First-principles data

| formula | symmetry | method | remark | net moment [μB per atom] |
|---|---|---|---|---|
| orthorhombic Ra2BaAsAt3 | Pmmm, No. 47 | DFT-r2SCAN | - | 0.0 |
| cubic spinel Cd2GeO4 | - | r2SCAN+U | - | 0.0 |
| tetragonal La2CoO2Se2 | P42/nmc, No. 137 | DFT-r2SCAN | - | 0.0 |
| orthorhombic PrBi2 intermetallic | Cmce, No. 64 | DFT-r2SCAN | 4f moments left out | 0.0 |
| RbAuBrCl2 | P4/m | r2SCAN+rVV10 | - | 0.0 |
| CsRu2As2 | I4/mmm | DFT-r2SCAN | - | 0.0 |
| triclinic nickel cobalt fluoride NiCoF6 | P-1, No. 2 | r2SCAN+U | - | 0.1 |
| U2Co2Al | P4/mbm | DFT-r2SCAN | - | 0.6 |
| orthorhombic BaF2 | Pnma, No. 62 | r2SCAN0 | - | 0.0 |
| tetragonal protactinium phosphide PaP2 | P4/nmm, No. 129 | DFT-r2SCAN | - | 0.0 |
| NaH3F4 | P6322 | r2SCAN+rVV10 | - | 0.0 |
| monoclinic Bi2Si2O7 | C2/m, No. 12 | DFT-r2SCAN | - | 0.0 |